r2SCAN+rVV10 run on β-ZrF4 (-111) surface, ligand transfer F* + Ga(NMe2)3 → NMe2* + GaF(NMe2)2, which hands NMe2 to a top Zr atom (originally bonded to 6 F), 1.80 nm² surface cell finished: N-Zr distance at the transition state (a bond that the reaction forms) = 2.02 Å, Ga-F distance at the transition state (a bond that the reaction forms) = 1.89 Å, Ga-N distance at the transition state (a bond that the reaction breaks) = 2.94 Å, F-Zr distance at the transition state (a bond that the reaction breaks) = 2.16 Å, lower bound on the transition state's imaginary frequency = 44 cm-1